formula, system, functional, remark, result
bare Cu(111) slab, "reaction [C6H5O]* + HfCl4 → Cl* + [C6H5O]HfCl3 at a full inhibitor layer of phenol (bound by phenol → C6H5O* + ½ H2; 4.7 per nm²), 1.48 nm² of surface per supercell", rev-vdW-DF2//r2SCAN+rVV10, not checked against measurements, ΔE_rxn (separated reactants → adsorbed products) -1.00 eV; energy of the separated products relative to the separated reactants -0.42 eV
"model ruthenium native oxide, disordered RuO2 on Ru(0001), OH density 3.8 per nm²", "reaction Ru(chd)(CO)3 → C9H7O3Ru* + H* (by C-H scission; Ru(chd)(CO)3 = tricarbonyl(1,3-cyclohexadiene)ruthenium), 1.57 nm² of surface per supercell", optB88-vdW//r2SCAN+rVV10, not checked against measurements; its electronic state is in doubt; one patch of a glass that a learned potential made, ΔE_rxn (separated reactants → adsorbed products) -1.50 eV
NH2-terminated α-cristobalite SiO2(101) (4.9 NH2/nm²), "reaction N-H* + Ru(tmm)(CO)3 → N-Ru(CO)3(tmm·H)* (Ru(tmm)(CO)3 = tricarbonyl(trimethylenemethane)ruthenium), 1.63 nm² of surface per supercell", ωB97M-V//r2SCAN+rVV10, "not checked against measurements; the slab has a lower form; the surface is metastable, as it has a lower form", ΔE_rxn (separated reactants → adsorbed products) -0.31 eV
amorphous Al2O3 surface bearing 7.2 OH groups per nm², "reaction Ru(acac)2(CO)2 → Ru(acac)2(CO)* + CO (Ru(acac)2(CO)2 = bis(acetylacetonato)dicarbonylruthenium), 2.22 nm² of surface per supercell", optB88-vdW//r2SCAN+rVV10, not checked against measurements; one patch of a glass that a learned potential made; the slab has a lower form, energy of the separated products relative to the separated reactants -0.08 eV
bare (110) face of NiAl, "reaction Ru(EtCp)2 → C14H17Ru* + H* (by C-H scission; Ru(EtCp)2 = bis(ethylcyclopentadienyl)ruthenium), 0.92 nm² of surface per supercell", optB88-vdW//r2SCAN+rVV10, not checked against measurements, ΔE_rxn (separated reactants → adsorbed products) -0.41 eV
bare TiN(100), "reaction Y(MeCp)3 → C18H20Y* + H* (by C-H scission, with the H going to the surface's N; Y(MeCp)3 = tris(methylcyclopentadienyl)yttrium), 1.16 nm² cell", RPBE//r2SCAN+rVV10, not checked against measurements, ΔE_rxn (separated reactants → adsorbed products) 1.69 eV
"Si(100)-(2×1), with one H on each dimer atom, carrying the product of Si-H* + Ru(C6H6)(chd) → Si-Ru(C6H6)(chd·H)*", "reaction Ru(C6H6)(chd·H)* + H2 → RuH(C6H6)* + chd·H2, 1.18 nm² of surface per supercell", optB88-vdW//r2SCAN+rVV10, not checked against measurements; the gaseous product is hardly bound there, ΔE_rxn (separated reactants → adsorbed products) 0.27 eV
H-terminated Ru(0001) with one H atom in every fcc hollow, "reaction MoOCl4 → MoCl4* + O*, 1.01 nm² of surface per supercell", optB88-vdW//r2SCAN+rVV10, not checked against measurements, adsorbed-product state energy with respect to the isolated reactants (with annealing of the surface) 0.18 eV
"hydroxylated monoclinic ZrO2(-111), with 4.5 bridging OH per nm², carrying the product of Ru(chd)(CO)3 → Ru(chd)(CO)2* + CO", "reaction Ru(chd)(CO)2* + H2 → RuH(CO)2(chd·H)*, 1.33 nm² of surface per supercell", rev-vdW-DF2//r2SCAN+rVV10, not checked against measurements; other bonds change too; the path runs on past a lower product; the reference surface relaxed to a lower form, ΔE_rxn (separated reactants → adsorbed products) 0.67 eV
amorphous HfO2 surface bearing 6.7 OH groups per nm², "reaction [CHO2]* + Hf(NMe2)4 → NMe2* + [CHO2]Hf(NMe2)3* (Hf(NMe2)4 = tetrakis(dimethylamido)hafnium) at a full inhibitor layer of HCOOH (bound by HCOOH + OH* → CHO2* + H2O; 6.7 per nm²), less one molecule per cell,, 1.19 nm² of surface per supercell", r2SCAN+rVV10, not checked against measurements; one patch of a glass that a learned potential made, ΔE_rxn (separated reactants → adsorbed products) -1.75 eV
fully H-covered 4H-SiC(0001) with one adatom on each top Si site, "reaction Si-H* + Mo(PhEt)2 → Si-Mo(PhEt)(PhEt·H)* (Mo(PhEt)2 = bis(ethylbenzene)molybdenum), 0.98 nm² of surface per supercell", r2SCAN+rVV10, not checked against measurements; a structure isn't fully relaxed; on the hexagonally stacked one of this polytype's two terraces; other bonds change too, ΔE_rxn (separated reactants → adsorbed products) 2.39 eV
"Si0.5Ge0.5(100) with Si–Ge dimers each carrying OH on the Si and H on the Ge, the OH alternating sides along the row", "reaction O-H* + Hf(NMe2)4 → O-Hf(NMe2)3* + HNMe2 (Hf(NMe2)4 = tetrakis(dimethylamido)hafnium) at a full inhibitor layer of (dimethylamino)trimethylsilane (bound by SiMe3(NMe2) + H* → SiC3H9* + C2H7N; 3.3 per nm²), less one molecule per cell,, 1.22 nm² of surface per supercell", r2SCAN+rVV10, not checked against measurements; one random arrangement of the alloy, ΔE_rxn (separated reactants → adsorbed products) -1.24 eV; energy of the separated products relative to the separated reactants -1.31 eV
(110) face of tungsten with a half monolayer of atomic oxygen adsorbed in threefold hollow positions (2×1 periodicity), "reaction HfCl4 → HfCl3* + Cl* at a full inhibitor layer of aniline (bound by aniline → C6H6N* + ½ H2; 3.5 per nm²), 1.70 nm² of surface per supercell", rev-vdW-DF2//r2SCAN+rVV10, not checked against measurements, ΔE_rxn (separated reactants → adsorbed products) 0.84 eV
"amorphous TiO2 at an OH density of 4.1 nm⁻², with the O-Ru(C5H5)* product of RuCp2 + O-H* → O-Ru(C5H5)* + CpH", "reaction Ru(C5H5)* + H2 → RuH(C5H5)* + H* (with that H on an atom that held the fragment), 1.46 nm² of surface per supercell", rev-vdW-DF2//r2SCAN+rVV10, not checked against measurements; one patch of a glass that a learned potential made; the path runs on past a lower product, ΔE_rxn (separated reactants → adsorbed products) 0.22 eV
bare Co(0001) slab, "reaction MoO2Cl2 → MoO2Cl2* (between the inhibitors) at a full inhibitor layer of butanal (bound by butanal → C4H7O* + ½ H2; 6.1 per nm²), less one molecule per cell,, 1.47 nm² of surface per supercell", optB88-vdW//r2SCAN+rVV10, "not checked against measurements; the inhibitors move aside, over an unknown barrier; the reference layer relaxed to a lower form", ΔE_rxn (separated reactants → adsorbed products) -1.40 eV
amorphous Si3N4 with 4.3 NH2 and 4.3 NH per nm², "reaction N-H* + HfCl4 → N-HfCl3* + HCl at a full inhibitor layer of pinacolborane (bound by HBpin + H* → BC6H12O2* + H2; 1.7 per nm²), 1.16 nm² cell", rev-vdW-DF2//r2SCAN+rVV10, not checked against measurements; its edge-sharing tetrahedra may be unusually reactive; one patch of a glass that a learned potential made; the slab has a lower form, ΔE_rxn (separated reactants → adsorbed products) -0.47 eV
clean (001) surface of C54-TiSi2, "reaction Hf(MeCp)2Me(OMe) → C14H19HfO* + H* (by C-H scission; Hf(MeCp)2Me(OMe) = methoxo(methyl)bis(methylcyclopentadienyl)hafnium), 1.57 nm² of surface per supercell", r2SCAN+rVV10, not checked against measurements; the slab has a lower form, ΔE_rxn (separated reactants → adsorbed products) -2.03 eV
amorphous InGaZnO4 surface bearing 6.9 OH groups per nm², "reaction Hf(NEtMe)4 → Hf(NEtMe)3* + NEtMe* (Hf(NEtMe)4 = tetrakis(ethylmethylamido)hafnium), 2.33 nm² of surface per supercell", rev-vdW-DF2//r2SCAN+rVV10, not checked against measurements; one patch of a glass that a learned potential made; the slab has a lower form, ΔE_rxn (separated reactants → adsorbed products) -1.27 eV
amorphous MoO3 with 4.1 OH per nm² (a model of molybdenum's native oxide), "reaction Ru(EtCp)(dmpd) → RuC14H20* (in which its Ru-C bond parts; Ru(EtCp)(dmpd) = (2,4-dimethylpentadienyl)(ethylcyclopentadienyl)ruthenium), 1.46 nm² cell", HSE06-D3(BJ)//r2SCAN+rVV10, not checked against measurements; one patch of a glass that a learned potential made; the path was followed in a higher electronic state, ΔE_rxn (separated reactants → adsorbed products) -1.86 eV
bare Ta(110) slab, "reaction MoF6 → MoF4* + F* + F* (in which further bonds part too), 1.23 nm² of surface per supercell", r2SCAN+rVV10, not checked against measurements; other bonds change too, ΔE_rxn (separated reactants → adsorbed products) -8.30 eV
hydroxylated (0001) surface of hexagonal La2O3 with 10.0 OH groups per nm², "reaction O-H* + HfCp(NMe2)3 → O-Hf(C5H5)(NMe2)2* + HNMe2 (HfCp(NMe2)3 = (cyclopentadienyl)tris(dimethylamido)hafnium), 1.20 nm² of surface per supercell", HSE06-D3(BJ)//r2SCAN+rVV10, "not checked against measurements; the slab has a lower form; the surface has many forms, and lower ones may exist", ΔE_rxn (separated reactants → adsorbed products) -2.19 eV; energy of the separated products relative to the separated reactants -2.04 eV; energy of desorption of the volatile product 0.15 eV
"a-Si2N2O with NH2, OH and NH surface densities of 1.7, 3.4 and 3.4 nm⁻²", "reaction Ru(dmbd)(CO)3 → Ru(dmbd)(CO)2* + CO (Ru(dmbd)(CO)3 = tricarbonyl(2,3-dimethylbutadiene)ruthenium), 1.18 nm² of surface per supercell", r2SCAN+rVV10, not checked against measurements; its edge-sharing tetrahedra may be unusually reactive; one patch of a glass that a learned potential made; the slab has a lower form, ΔE_rxn (separated reactants → adsorbed products) 0.61 eV; energy of the separated products relative to the separated reactants 0.87 eV; energy of desorption of the volatile product 0.26 eV
"amorphous WO3 with 4.1 OH per nm² (a model of tungsten's native oxide), carrying the product of Mo(PhEt)2 → Mo(PhEt)* + PhEt", "reaction Mo(PhEt)* + H2 → Mo(H2)* + PhEt, 1.46 nm² cell", r2SCAN+rVV10, not checked against measurements; one patch of a glass that a learned potential made; the precursor's own reaction is doubtful, "energy of the separated products relative to the separated reactants 1.40 eV; energy of the separated products relative to the separated reactants, with surface annealing 1.15 eV"
bare Pt(111) slab, "reaction Ru(tmm)(CO)3 → C7H5O3Ru* + H* (by C-H scission; Ru(tmm)(CO)3 = tricarbonyl(trimethylenemethane)ruthenium) at a full inhibitor layer of butanal (bound by butanal → C4H7O* + ½ H2; 5.4 per nm²), 1.67 nm² of surface per supercell", optB88-vdW//r2SCAN+rVV10, "not checked against measurements; the inhibitors move aside, over an unknown barrier; the reference layer relaxed to a lower form", ΔE_rxn (separated reactants → adsorbed products) 2.32 eV